DFT results

According to r2SCAN meta-GGA, cubic TiOS [F4̄3m] has a computed smallest direct gap of 0.859 eV.

According to HSE06@PBE, monoclinic aluminum niobate (strained +3.6% in shear between [001] and [010]) has a computed smallest direct gap of 5.934 eV.

According to rSCAN, cubic perovskite cesium germanium bromide has a computed smallest direct gap of 0.719 eV.

According to HSE06 hybrid DFT, tetragonal ZrSnSi₂O₈ [I4̄m2] (at the lattice parameters of SnGeSi₂O₈) has a computed smallest direct gap of 5.645 eV.

At the HSE06@PBE level, trigonal SnMg₄SiO₈ [P3m1] shows a computed smallest direct gap of 4.788 eV.

According to HSE06@PBE, monoclinic GeSi₂N₄ [Cc] (-2% (001) biaxial strain) has a computed smallest direct gap of 5.030 eV.

At the DFT-LDA level, trigonal AlSc₂N₃ [P3̄m1] (uniaxial [11̄00] strain of +2%) shows a computed smallest direct gap of 1.727 eV.

At the HSE06@PBE level, MgHgSe2 [R3m] shows a computed smallest direct gap of 0.962 eV.